First-principles data

Compound  Symmetry  System  Theory  Remark  Result
PtZrSi  Pnma, orthorhombic  at the r2SCAN equilibrium geometry, lattice constants ordered b < a < c  HSE06  its Fermi surface is small, so slight doping could change this greatly  Sharvin conductance per unit area through the (111) plane 0.0544 ×10¹⁵ S/m²
CH3CHCHC/Al3Sc(111) with mixed Al/Sc termination  -  -  rev-vdW-DF2  -  shortest interfacial C–Al bond, adsorbate C to surface Al 1.97 angstrom; shortest interfacial C–Sc bond, adsorbate C to surface Sc 2.25 angstrom; longest carbon-carbon bond length in the adsorbate 1.50 angstrom; d_C–H of the adsorbed species 1.10 angstrom
Ir  Fm-3m  free-standing 0.65 nm diameter [100] nanowire, 9 atoms per repeat  r2SCAN  magnetic here, unlike the bulk, perhaps spuriously; functionals differ widely on its moments; its moments gain little, and may vanish with more k-points; a lower magnetic state may have been missed  highest atom-resolved magnetic moment 0.88 Bohr magnetons; min. on-site moment μ_min (negative if antiparallel to μ_max) -0.51 Bohr magnetons; signed sum of atomic magnetic moments in the 9-atom cell 2.33 Bohr magnetons
orthorhombic Pca2_1 HfO2 doped with Si on 3.12% of the cation sites, with uncompensated vacancies on 1.56% of the O sites  -  unstressed, a single quasi-random Hf31SiO63 supercell, uniform P reversal in which polar and spacer layers trade places  PBEsol  the same calculation in r2SCAN+rVV10 missed its lab check; another path to the same state is lower; real films switch at far lower fields  intrinsic switching field from the maximum slope of the energy path, forward 16.3 MV/cm; homogeneous-switching coercive field from the path's steepest slope, backward 11.9 MV/cm
the reactant complex of the gas-phase reaction Hf(CH3O)3Cp + Si(O)(OSiH3)2 → Hf(OSi(OCH3)(OSiH3)2)(CH3O)2Cp  -  singlet; second reactant: a molecular model of a silanone, which is an Si=O; surface modeled: silica  ωB97M-V//ωB97X-D3(BJ)  not checked against measurements  relative enthalpy at 298 K (vs. separated reactants) -210.5 kJ mol⁻¹
a-InGaZnO4 obtained at a quenching rate of 3 K ps⁻¹  -  O atom (of those within 4 Å) whose 1s level changes most at an O vacancy holding one H (charge +1)  LAK on r2SCAN geometries  such values missed their lab check; a learned potential made the glass; some sites include a lasting rearrangement of the glass  average magnitude of C_Q = e²qQ/h for ¹⁷O across 21 sites 3.40 MHz; 21-site minimum of the magnitude of C_Q = eQV_zz/h for O-17 1.74 MHz; maximum magnitude of the ¹⁷O quadrupolar coupling constant C_Q over 21 sites 5.87 MHz; 1σ dispersion in the magnitude of C_Q (e²qQ/h) for ¹⁷O over 21 sites 1.12 MHz; ¹⁷O C_Q magnitude (mean of the 3 sites with 2 In and 1 Ga neighbors) 3.49 MHz; ¹⁷O C_Q magnitude (mean of the 3 sites with 1 In and 2 Ga neighbors) 4.70 MHz
interstitial Be atom in amorphous hydrogenated silicon carbonitride, a-SiCN:H, containing 39 at.% H  -  total charge +2, EF halfway between the band edges, sample mean over cells with the metal at each cell's lowest-energy site  DD-PBE0 on r2SCAN geometries  not checked against measurements; the glass is a bond-switching model; the glass settled further in some cells  solution energy referenced to the isolated Be atom -2.18 eV
gaseous InH2(AsH3)  -  name: (arsine)dihydridoindium  binary-encounter-Bethe (BEB) theory on Hartree-Fock orbitals with an ωB97M-V threshold  not checked against measurements  8 eV total electron ionisation (EI) cross-section 0.359 Å²; 10 eV total electron ionisation (EI) cross-section 0.871 Å²; 12 eV total electron ionisation (EI) cross-section 1.65 Å²; 15 eV total electron ionisation (EI) cross-section 3.01 Å²; 20 eV total electron ionisation (EI) cross-section 5.52 Å²; 30 eV total electron ionisation (EI) cross-section 8.35 Å²
3C-silicon carbide  F-43m, cubic  nickel incorporated on the silicon sublattice (Ni_{Si}), q = -1, S = 3/2, without phonon–carrier scattering, n_def = 1×10²⁰ cm⁻³  HSE06 (partly with r2SCAN force constants) + T-matrix and Boltzmann transport  the same calculation in r2SCAN missed its lab check on dopants that give free carriers; leaves out scattering by the defect's spin or reorientation; from a small supercell, whose images affect the defect strongly  ⟨τph-def⁻¹⟩ at 2 THz (mass difference only) 0.086 ns⁻¹; ⟨τph-def⁻¹⟩ at 3 THz (mass difference only) 0.52 ns⁻¹; ⟨τph-def⁻¹⟩ at 4 THz (mass difference only) 2.2 ns⁻¹; ⟨τph-def⁻¹⟩ at 6 THz (mass difference only) 29 ns⁻¹; ⟨τph-def⁻¹⟩ at 8 THz (mass difference only) 110 ns⁻¹; ⟨τph-def⁻¹⟩ at 12 THz (mass difference only) 43 ns⁻¹
Sc_Si defect in the topmost plane of the Si-terminated (111) surface of CoSi2  -  -  r2SCAN+rVV10 on rescaled rev-vdW-DF2 geometries  the same calculation in rev-vdW-DF2 missed its lab check on pure metals; the thin clean slab is slightly more stable with its upper planes slid  E_sub (Sc replacing Si, solid Sc and Si as references) -0.46 eV; ΔE_seg (this site minus the equivalent site at 6.1 Å depth) -1.10 eV
fcc copper  -  scandium at a substitutional site (Sc_{Cu})  RPBE  the same calculation in PBEsol missed its lab check  relaxation volume 9.9 Å³; biaxial strain coefficient of the formation energy, (111) plane, tensile strain positive -100 meV/%; strain coefficient of the formation energy for uniaxial stress along [100], tension positive -14 meV/%
quartz (silica)  P3221, trigonal  magnesium incorporated on the silicon sublattice (Mg_{Si}), overall spin moment 1 μB when the defect charge is +1, 0 μB when it is 0  HSE06  it has rearranged away from the named sites; the same atoms are lower as another defect; such values missed their lab check  FWHM at 0 K of the luminescence from electron capture by a centre of charge +1 0.67 eV
amorphous Si3N4 surface with 4.3 NH2 nm⁻² and 4.3 NH nm⁻²  -  reaction Mo(CO)6 → Mo(CO)5* + CO at a full inhibitor layer of trichloro(propyl)silane (bound by Si(nPr)Cl3 + H* → SiC3H7Cl2* + HCl; 2.6 per nm²), cell footprint 1.16 nm², gas pressure set to 10 Pa  transition-state theory on optB88-vdW//r2SCAN+rVV10  not checked against measurements; its edge-sharing tetrahedra may be unusually reactive; one patch of a glass that a learned potential made; the slab has a lower form; with estimated vibrations  Arrhenius activation energy of the reaction from the adsorbed state at 250 °C 2.42 eV; log10(k/s⁻¹) from the adsorbed state at 250 °C -11.1; log10 of the backward rate constant (s⁻¹) at 250 °C 5.4; log10 γ (γ = reaction probability per collision) at 250 °C -20.8
CH3O* → HCHO* + H* on Ru(10-11)  -  -  r2SCAN+rVV10//rev-vdW-DF2  the same calculation in rev-vdW-DF2 missed its lab check  barrier height from the adsorbed reactant to the transition state 0.73 eV
Cl-covered Si(001)-2×1  -  reaction P(SiH3)3(g) + Cl* → P(SiH3)2* + SiH3Cl(g) (exchange with a surface group; the two bonds swap partners) at a surface Ge atom next to Si, 2.36 nm² cell  transition-state theory on ωB97M-V//r2SCAN+rVV10  not checked against measurements  log10 of the rate constant in s⁻¹ from the adsorbed state at 800 °C 5.4; log10 of the rate constant in s⁻¹ from the adsorbed state at 1000 °C 6.0
short-circuited Pt/PbTiO3/Pt heterostructure (tetragonal P4mm film, all layers (001)-oriented)  -  ferroelectric thickness 17 cation layers, PbO terminal planes, -3% strain along both in-plane axes, fcc platinum contacts strained to match the film, ideally abrupt interfaces, one domain  TASK on r2SCAN+rVV10 geometries  the same calculation in r2SCAN+rVV10 missed its lab check; includes any change in the interface's bonding  Φn(P away from electrode) − Φn(P toward electrode) 1.00 eV
gaseous GeCl3(OiPr)⁺  -  doublet, cation of: trichloro(isopropoxy)germane  ωB97X-D3(BJ)  the ion is at best metastable  max. bond angle Cl-Ge-O 105 degrees
pristine α-Al2O3(0001)  -  O atom (bonded to C, and to Al of the surface; accepting an H bond from O) of intact adsorbed acetylacetone (enol), θ = 0.73 nm⁻²  r2SCAN ΔSCF on r2SCAN+rVV10 geometries  at best metastable, as a reacted form is lower  initial-state contribution to the substrate-referenced oxygen 1s binding-energy shift 2.63 eV
organosilicate glass (SiCOH) with two methyl groups to three Si (modelled as Si27C18O45H54)  -  reaction Si-CH3 + HCl → Si-Cl + CH4 of one molecule with one Si-CH3 bond, at one 1.84 Å bond picked as typical, with the attacked Si bonded to 3 O and 1 C, and the leaving C to 3 H and 1 Si at angles of 107°, 112° and 113° to the bond  transition-state theory on r2SCAN+rVV10  not checked against measurements; the glass is a bond-switching model; no tunnelling or back reaction  lg A at 25 °C (prefactor A in s⁻¹, incl. ZPVE contribution) 12.3; decadic logarithm of the rate coefficient in s⁻¹ for a molecule in the site neighbouring the bond at 400 °C 0.4; log10 of the reaction rate per bond in s⁻¹ at 400 °C, in equilibrium with the gas at 1 bar -6.9; lg A at 400 °C (prefactor A in s⁻¹, incl. ZPVE contribution) 12.4; decadic logarithm of the rate coefficient in s⁻¹ for a molecule in the site neighbouring the bond at 900 °C 5.5; log10 of the reaction rate per bond in s⁻¹ at 900 °C, in equilibrium with the gas at 1 bar -1.4
hydroxylated bixbyite In2O3(111), with 3.4 bridging OH per nm²  -  reaction O-Sn(NMe2)3* + H2O → O-Sn(NMe2)2(OH)* + HNMe2 (co-reactant's ligand exchange; following O-H* + Sn(NMe2)4 → O-Sn(NMe2)3* + HNMe2; the grafted Sn is bonded to one O of the surface), 1.78 nm² cell  RPBE//r2SCAN+rVV10  not checked against measurements  energy of adsorption before reaction, with negative values for bound states -0.31 eV; reaction energy from separated reactants to separated products -0.82 eV; reaction energy from separated reactants to adsorbed products, before desorption -0.88 eV; desorption energy of the gas-phase product 0.06 eV
amorphous In-Ga-Zn oxide (In:Ga:Zn = 3:1:2)  -  Zn atom (bonded to 4 O; 2.86 Å from the defect) at an O vacancy (charge +2; the missing O was bonded to 1 In and 2 Zn; nearest metals Zn at 2.2 Å, In at 2.6 Å, Zn at 2.9 Å, Zn at 3.2 Å and In at 3.2 Å)  r2SCAN  not checked against measurements; a learned potential made the glass; without the cell's charged background, about 0.2 eV higher per unit of positive charge; with the core hole its sign may differ  initial-state Zn 1s core-level shift (CLS) from the mean Zn binding energy in the defect-free film 0.31 eV; initial-state Zn 1s core-level shift (CLS) from the same atom's binding energy in the pristine structure 0.74 eV
the gas-phase ion-pair formation e⁻ + InMe2(NEt2) → InMe2⁻ + NEt2⁺ (rearranged) + e⁻  -  -  ωB97M-V//ωB97X-D3(BJ)  not checked against measurements  thermochemical reaction threshold ΔE(0 K) 6.52 eV
clean Al(111)  -  B atom (bonded to 3 Cl, and to Al of the surface) of intact adsorbed BCl3, θ = 0.91 nm⁻²  RPBE ΔSCF on r2SCAN+rVV10 geometries  its lab check passed, but had no case like this  B 1s core-level binding energy (CLBE, Fermi-level reference, aligned to one measured peak) 191.33 eV
gallium zinc oxide (amorphous, 2 Ga per 1 Zn)  -  11 O atoms (those within 4 Å of the defect) at an O vacancy (charge 0; the missing O was bonded to 3 Ga; nearest metals Ga at 1.6 Å, Ga at 1.7 Å, Ga at 2.4 Å, Ga at 2.8 Å and Zn at 3.1 Å)  r2SCAN  not checked against measurements; a learned potential made the glass; includes a lasting rearrangement of the glass  average initial-state O 1s core-level binding energy shift relative to the same atoms in the defect-free structure -0.15 eV